DFT results

compound & symmetry & functional & smallest principal electron effective mass [m_e] & largest eigenvalue of the electron effective-mass tensor [m_e] & density of states effective mass for electrons [m_e] & N$_{c}$ at room temperature [cm⁻³] & hole mass [m_e] & hole effective mass along the lightest direction [m_e] \\
\hline
Ca$_{3}$Bi$_{2}$Te$_{6}$ & R-3m & HSE06 with spin–orbit coupling & 0.13 & 2.1 & 0.21 & 2.3e+18 & 0.32 & 0.21 \\
Mg3IrO6 & R-3 & HSE06 & 2.4 & 2.5 & 4.5 & 2.4e+20 & 3.4 & 2.9 \\